{"formula": "C15 ZrCo2", "sg": "Fd-3m", "case": "Hf substituting for Zr, 1 in 8", "xc": "optB88-vdW", "mean density of states in a window of roughly ±0.4 eV centred on E_F [states/eV per atom]": 1.244}